Calculated properties

[AM05] In2Cu4Au3 in C2/m: density of states within about 0.2 eV of the Fermi level = 0.288 states/eV per atom